DFT results

Calculations on Os4GeSi7 (Cc) with DFT (r2SCAN) yield a volume of 14.3 Å³ per atom.
With hybrid DFT (HSE06), we obtain for Ag3InF6 (R3) a computed band gap of 2.63 eV.